Within HSE06-D3(BJ)//r2SCAN+rVV10, the etch step (*Ge)(*Si)(*SiH)SiF + HF(g) + H2O(g) → (*Si)(*SiH)SiF2 + *GeH + H2O(g) (HF breaking the Si-Ge back bond, with H2O as the proton's relay; Ge in place of one of the site's Si neighbours) on Si(100)-(2×1):H with one H on each dimer atom (1.18 nm² cell) (remark: r2SCAN+rVV10 missed its lab check on barriers; a higher saddle may lie on the way; the saddle covers only a later part of the step) is found to have a forward activation barrier starting from the adsorbed reactant of 1.23 eV and an energy of the transition state relative to the isolated reactants of 0.44 eV.
Within HSE06-D3(BJ)//r2SCAN+rVV10, the etch step (*O)2(*S)SiF + H(g) → (*O)(*S)SiF• + *OH (H• breaking the Si-O back bond, from the O side; S in place of one of the site's O neighbours) on α-cristobalite SiO2(101) with 4.9 single silanols per nm² (1.63 nm² cell) (remark: this method missed its lab check on barriers; a lower path may exist; semilocal DFT tends to lower or remove radicals' barriers) is found to have a forward activation barrier starting from the adsorbed reactant of 1.63 eV, an energy of the transition state relative to the isolated reactants of 1.60 eV, a transition-state energy relative to the final state, E<sub>TS</sub> − E<sub>FS</sub> of 0.78 eV and an effective activation energy E<sub>a</sub>,eff (largest uphill climb from any state to a later one) of 1.63 eV.
The etch step (*N)SiF3 + H(g) → *N• + SiHF3(g) (H• breaking the last Si-N back bond, from the Si side; once the site has reacted with 2 HF) on non-crystalline Si<sub>3</sub>N<sub>4</sub> with areal densities of 4.3 fluorine atoms/nm² and 4.3 NH groups/nm² (at a site with one Si that starts bonded to F at 1.57, F at 1.58, F at 1.58 and N at 1.67 Å, whose 1.67 Å bond breaks, 1.16 nm² cell) was studied in rev-vdW-DF2//r2SCAN+rVV10 (remark: r2SCAN+rVV10 missed its lab check on barriers; its edge-sharing tetrahedra may be unusually reactive; no saddle was found; one patch of a glass that a learned potential made; one site of one small amorphous model; semilocal DFT tends to lower or remove radicals' barriers; the surface is metastable, as it has a lower form), where its E(TS) − E(adsorbed reactants) equals 0.86 eV and its overall E<sub>a</sub> (max. rise from any state to a later one, incl. desorption) equals 0.86 eV.
The reaction SiHCl3(g) → SiHCl2* + Cl* (dissociative adsorption) at the two atoms of one dimer (bare Si and bare Si) on hydrogen-covered Si<sub>0.5</sub>Ge<sub>0.5</sub> (001) surface with 2×1 periodicity, apart from the reaction site, with in-plane lattice constrained to silicon (ε = −2.0%) (2.36 nm² cell) was studied in RPBE//r2SCAN+rVV10 (remark: r2SCAN+rVV10 missed its lab check on barriers; one random arrangement of the alloy), where its surface reaction barrier from the adsorbed reactant, E<sub>act</sub> equals 0.20 eV, its apparent activation energy (TS relative to the separated reactants) equals 0.49 eV, its reverse barrier height E<sub>b</sub>,rev equals 1.88 eV and its maximum uphill energy along the reaction pathway, from any state to any later one equals 0.49 eV.
Within RPBE//r2SCAN+rVV10, the reaction SiMe3Cl → SiC3H9* + Cl* (SiMe3Cl = chlorotrimethylsilane) on clean W(110) (1.13 nm² cell) (remark: r2SCAN+rVV10 missed its lab check on barriers) is found to have an E<sub>TS</sub> − E<sub>IS</sub>, with the adsorbed state as initial state (IS) of 0.74 eV and an apparent barrier (transition state vs. separated reactants) of 1.00 eV.
Within r2SCAN+rVV10, the reaction Ge2H6(g) → GeH3* + GeH3* (dissociative adsorption) at two bonded surface atoms (bare Ge and bare Ge) on otherwise H-covered Ge(110) (1.36 nm² cell) (remark: this method missed its lab check on barriers) is found to have a surface reaction barrier from the adsorbed reactant, E<sub>act</sub> of 0.79 eV, an apparent activation energy (TS relative to the separated reactants) of 0.35 eV and a maximum uphill energy along the reaction pathway, from any state to any later one of 0.79 eV.
The reaction C4H10N* + H2O → BuNH2 + OH* at a full inhibitor layer of butylamine (bound by BuNH2 → C4H10N* + ½ H2; 2.5 per nm²) on clean Ru(0001) (1.57 nm² cell) was studied in r2SCAN+rVV10 (remark: this method missed its lab check on layers' densities and losses; a higher saddle may lie on the way), where its E<sub>TS</sub> − E<sub>IS</sub>, with the adsorbed state as initial state (IS) equals 0.81 eV and its apparent barrier (transition state vs. separated reactants) equals 0.15 eV.